At the HSE06 level, Cd2SeTe(010) surface (Pmc2_1, No. 26) (t_film = 7.7 Å) shows a computed lowest direct band-gap energy E_dir of 1.780 eV.
According to HSE06+D3, a two-dimensional crystal of PtSSe (Pm, No. 6) (number of layers: 1) has a computed lowest direct band-gap energy E_dir of 2.188 eV.
At the PBEsol level, FrK2As (Fm-3m, No. 225) shows a computed lowest direct band-gap energy E_dir of 0.562 eV.
At the vdW-DF3-opt1 level, TlInF3(110) surface (C2/m, No. 12) (t_film = 4.2 Å) shows a computed lowest direct band-gap energy E_dir of 3.093 eV.
According to HSE06, Mg2Cd3S5 (I-4m2, No. 119) has a computed lowest direct band-gap energy E_dir of 2.904 eV.
At the rev-vdW-DF2 level, SrPb2F6(001) surface (Immm, No. 71) (t_film = 6.2 Å) shows a computed lowest direct band-gap energy E_dir of 4.696 eV.
At the HISS level, the (10-11) surface of SrAg2Te2 (P-3m1) (14.2 Å film) shows a computed lowest direct band-gap energy E_dir of 2.277 eV.
At the HSE06 level, Mg2Nb2O7(010) surface (C2/m, No. 12) (t_film = 13.1 Å) shows a computed lowest direct band-gap energy E_dir of 5.253 eV.
According to HISS, a (001) slab of tolovkite (IrSbS) (P2_13, No. 198) (t_film = 12.1 Å) has a computed lowest direct band-gap energy E_dir of 1.390 eV.
At the HISS level, the (11-20) surface of Hf2TiSiC4 (P3m1) (5.1 Å film) shows a computed lowest direct band-gap energy E_dir of 1.058 eV.
At the SCAN level, MgSiPAs(010) surface (Cc, No. 9) (t_film = 8.3 Å) shows a computed lowest direct band-gap energy E_dir of 1.138 eV.
At the PBEsol level, Cu2HgGeSe2Te2(110) surface (Fmm2, No. 42) (t_film = 6.0 Å) shows a computed lowest direct band-gap energy E_dir of 0.641 eV.
At the rVV10 level, a two-dimensional crystal of Sb2AsSe2 (C2/m, No. 12) (2 monolayers) shows a computed lowest direct band-gap energy E_dir of 0.437 eV.
At the GW (G₀W₀@r2SCAN) level, SrSiAs2(110) surface (I-42d, No. 122) (t_film = 5.0 Å) shows a computed lowest direct band-gap energy E_dir of 2.821 eV.
At the HSE06 level, the (010) surface of CsPbAs (R3m) (6.5 Å film) shows a computed lowest direct band-gap energy E_dir of 0.903 eV.
At the HSE06 level, Cu2ZnSiSSe3 (Cm) shows a computed lowest direct band-gap energy E_dir of 1.779 eV.